Simulation summary

r²SCAN+rVV10 run on PbSn2S6 (space group P-31m) finished: magnetic moment per atom = 0.00 μ_B/atom
r²SCAN+rVV10 run on trigonal InGa(BO3)2 (space group P312, #149) finished: effective hole mass mh* along the direction of largest mass = 2.98 m_0, splitting between the top two valence bands at the VBM = 0.88 eV, smallest splitting between the lowest and next conduction bands near the conduction band minimum = 0.51 eV, smallest energy separation to the next band among states near the valence band maximum = 0.67 eV
Our DFT code (LDA, rigid bands) run on CN|Si5|CH3 at −2.5% strain with 22×10¹² electrons per cm² finished: electric-field-induced change in Eg = -61 meV
r²SCAN run on hexagonal dihafnium selenide (Hf2Se) (space group P63/mmc, #194) finished: V/N = 20.9 Å3/atom
r²SCAN run on Sc2BC2 (space group I4/mmm) finished: ρ = 3.50 g/cc, energy relative to competing phases = -25 meV atom⁻¹, cohesive energy = 6.60 eV/atom, D(EF) = 0.35 per eV per atom
r²SCAN run on ThRu2GeP (space group I4mm) finished: ρ = 10.29 g/cc, energy relative to competing phases = -10 meV atom⁻¹, cohesive energy = 6.10 eV/atom, D(EF) = 0.36 per eV per atom
HSE run on α-LiNH2 (space group I-4) finished: computed band gap Eg = 4.88 eV
r²SCAN+rVV10 run on cubic Na3TaTe4 (space group I-43m, #217) finished: V/N = 31.6 Å3/atom
PBE in a virtual crystal run on W-4Os (ε_glide = −1%) finished: shear modulus G = 155 GPa, shear elastic constant C′ = 162 GPa, Peierls-Nabarro (P-N) stress τPN = 1.30 GPa
DFT-LDA run on Rb6K2Nb2O9 (space group P-1) finished: ρ = 3.94 g/cc
GGA-PBE run on cubic Ac3Sn(1 1 0) surface (space group Pm-3m, #221) finished: E_surf = 0.68 J/m^2
HSE run on 3-fold coordinated VO with neighboring Nb and Sr in HfO2 for Δμ(O) = −2 eV (remark: Fermi level 2 eV below the conduction edge) finished: energy of formation = 2.76 eV
GGA-PBE run on hexagonal BaCuSb(10-12) surface (space group P63/mmc, #194) finished: E_surf = 0.54 J/m^2
r²SCAN run on AcPt2Ga3 (space group Cmcm) finished: heat of formation = -0.84 eV/atom
rev-vdW-DF2 run on TaS3 (space group P21/m) finished: sliding energy barrier = 2.40 meV/Å^2, interlayer sliding barrier (at the harder gap if there are two) = 2.40 meV/Å^2
VASP (PBEsol with hybrid band edges) run on AlP containing 10^18.5 Zn atoms/cm³, grown at 1000 °C and anion richness 1 (0 = anion-poor, 1 = anion-rich) (remark: an upper limit) finished: log10 hole carrier concentration (cm-3) = 0.0000
r²SCAN run on Si: silicon with 1 O and 3 H added, in charge state −1, structure b7bb46 finished: E − E_initial = -1.99 eV
r²SCAN+rVV10 run on orthorhombic CaTh4Co4 (space group Pmmn, #59) finished: magnetic moment per atom = 0.00 μ_B/atom
HSE run on cubic Mg3ZnO4 (space group Pm-3m, #221) finished: computed smallest valence-to-conduction band separation at the same k-point = 5.29 eV
r²SCAN+rVV10 run on cubic Ag2MgBr4 (space group Fd-3m, #227) finished: magnetic moment per atom = 0.00 μ_B/atom
G₀W₀@r²SCAN run on orthorhombic Cs2SbF5 (space group Cmcm, #63) finished: smallest direct energy gap from single-shot GW with r²SCAN orbitals and eigenvalues = 8.19 eV, difference between the direct and fundamental band gaps (G0W0 from r2SCAN) = 0.07 eV
HSE06+D3 run on orthorhombic TlCuAl2Te4 (space group Amm2, #38) finished: computed band gap Eg = 0.97 eV
r²SCAN+rVV10 run on trigonal CsCe2As3(0001) surface (space group P-3m1, #164), alternate slab termination (remark: may be polar) finished: E_surf = 0.87 J/m^2
r²SCAN run on SiC: 4H-SiC with 3 C and 1 H added, and 1 Si removed, in charge state +1, structure fa0c0e finished: E − E_initial = -0.51 eV